DFT results

r2SCAN with HSE06 band edges gives a native O interstitial in cubic hafnium pyrovanadate (Pa3̄) (growth conditions most conducive to defect formation) a formation energy with Fermi level in mid gap of 2.26 eV.
r2SCAN meta-GGA gives the (010) face of K₂S₂O₈ (KPS) (P1̄) (O termination above K) a calculated gap at face of 4.26 eV.
DD-RSH-CAM gives interstitial Si in h-BN (P63/mmc) a transition level above valence band (-1/-2) of 5.52 eV and a transition level below conduction band (-1/-2) of 1.22 eV.
r2SCAN with HSE06 band edges gives N on the O site in ordered Hf₀.₈₇₅Zr₀.₁₂₅O₂ (P1) (1a site at (0.68, 0.43, 0.3)) (remark: further charges may be stable) a transition level above valence band (+3/-1) of 1.59 eV and a transition level below conduction band (+3/-1) of 4.31 eV.